r²SCAN+rVV10 shifted to the HSE06 gap gives C14H12O3 [No. 2] a direct absorption onset at α = 1 μm⁻¹ of 4.15 eV, a calculated absorption edge offset above E_g of 0.11 eV, a direct absorption onset at α = 10 μm⁻¹ of 4.32 eV, a direct optical absorption coefficient α at λ = 589 nm of 0.00 per μm and a maximum theoretical PV efficiency for a 0.5-micrometer-thick absorber (direct absorption only) of 0.0 %.
r²SCAN shifted to the HSE06 gap predicts that V2WO8 [Cm] has a direct absorption onset at α = 1 μm⁻¹ of 3.27 eV, a calculated absorption edge offset above E_g of 0.60 eV, a direct absorption onset at α = 10 μm⁻¹ of 3.71 eV, a direct optical absorption coefficient α at λ = 589 nm of 0.00 per μm and a maximum theoretical PV efficiency for a 0.5-micrometer-thick absorber (direct absorption only) of 2.3 %.
r²SCAN+rVV10 shifted to the HSE06 gap predicts that C14H18N4Se2 [No. 2] has a direct absorption onset at α = 1 μm⁻¹ of 3.51 eV, a calculated absorption edge offset above E_g of 0.03 eV, a direct absorption onset at α = 10 μm⁻¹ of 4.01 eV, a direct optical absorption coefficient α at λ = 589 nm of 0.00 per μm and a maximum theoretical PV efficiency for a 0.5-micrometer-thick absorber (direct absorption only) of 1.2 %.
r²SCAN+rVV10 shifted to the HSE06 gap gives C40H28O2P2 [No. 2] a direct absorption onset at α = 1 μm⁻¹ of 2.99 eV, a calculated absorption edge offset above E_g of 0.00 eV, a direct absorption onset at α = 10 μm⁻¹ of 2.99 eV, a direct optical absorption coefficient α at λ = 589 nm of 0.00 per μm and a maximum theoretical PV efficiency for a 0.5-micrometer-thick absorber (direct absorption only) of 2.5 %.
r²SCAN+rVV10 shifted to the HSE06 gap gives Hg3ZrO2F6 [No. 164] a direct absorption onset at α = 1 μm⁻¹ of 3.99 eV, a calculated absorption edge offset above E_g of 0.27 eV, a direct absorption onset at α = 10 μm⁻¹ of 5.85 eV, a direct optical absorption coefficient α at λ = 589 nm of 0.00 per μm and a maximum theoretical PV efficiency for a 0.5-micrometer-thick absorber (direct absorption only) of 0.1 %.
r²SCAN+rVV10 shifted to the HSE06 gap predicts that Cs3Ca2CdCl9 [No. 164] has a direct absorption onset at α = 1 μm⁻¹ of 6.18 eV, a calculated absorption edge offset above E_g of 0.25 eV, a direct absorption onset at α = 10 μm⁻¹ of 6.46 eV, a direct optical absorption coefficient α at λ = 589 nm of 0.00 per μm and a maximum theoretical PV efficiency for a 0.5-micrometer-thick absorber (direct absorption only) of 0.0 %.
r²SCAN+rVV10 shifted to the HSE06 gap predicts that C10H18BaN2O18 [No. 12] has a direct absorption onset at α = 1 μm⁻¹ of 5.31 eV, a calculated absorption edge offset above E_g of 0.42 eV, a direct absorption onset at α = 10 μm⁻¹ of 6.11 eV, a direct optical absorption coefficient α at λ = 589 nm of 0.00 per μm and a maximum theoretical PV efficiency for a 0.5-micrometer-thick absorber (direct absorption only) of 0.0 %.
r²SCAN shifted to the HSE06 gap predicts that Bi3ScO6 [No. 148] has a direct absorption onset at α = 1 μm⁻¹ of 3.62 eV, a calculated absorption edge offset above E_g of 0.16 eV, a direct absorption onset at α = 10 μm⁻¹ of 4.06 eV, a direct optical absorption coefficient α at λ = 589 nm of 0.00 per μm and a maximum theoretical PV efficiency for a 0.5-micrometer-thick absorber (direct absorption only) of 0.8 %.
r²SCAN shifted to the HSE06 gap gives Ba4BiSbO8 [No. 65] a direct absorption onset at α = 1 μm⁻¹ of 3.25 eV, a calculated absorption edge offset above E_g of 0.56 eV, a direct absorption onset at α = 10 μm⁻¹ of 3.49 eV, a direct optical absorption coefficient α at λ = 589 nm of 0.00 per μm and a maximum theoretical PV efficiency for a 0.5-micrometer-thick absorber (direct absorption only) of 2.0 %.
r²SCAN+U shifted to the HSE06 gap gives Ba3Mn2PtO9 [No. 166] a direct absorption onset at α = 1 μm⁻¹ of 3.18 eV, a calculated absorption edge offset above E_g of 0.06 eV, a direct absorption onset at α = 10 μm⁻¹ of 3.32 eV, a direct optical absorption coefficient α at λ = 589 nm of 0.00 per μm and a maximum theoretical PV efficiency for a 0.5-micrometer-thick absorber (direct absorption only) of 2.8 %.
r²SCAN+U shifted to the HSE06 gap gives alpha-ferrous sulfate a direct absorption onset at α = 1 μm⁻¹ of 4.36 eV, a calculated absorption edge offset above E_g of 0.15 eV, a direct absorption onset at α = 10 μm⁻¹ of 6.09 eV, a direct optical absorption coefficient α at λ = 589 nm of 0.00 per μm and a maximum theoretical PV efficiency for a 0.5-micrometer-thick absorber (direct absorption only) of 0.0 %.
r²SCAN+rVV10 shifted to the HSE06 gap predicts that FrLiMnS2 [No. 119] has a direct absorption onset at α = 1 μm⁻¹ of 3.79 eV, a calculated absorption edge offset above E_g of 0.33 eV, a direct absorption onset at α = 10 μm⁻¹ of 4.15 eV, a direct optical absorption coefficient α at λ = 589 nm of 0.00 per μm and a maximum theoretical PV efficiency for a 0.5-micrometer-thick absorber (direct absorption only) of 0.3 %.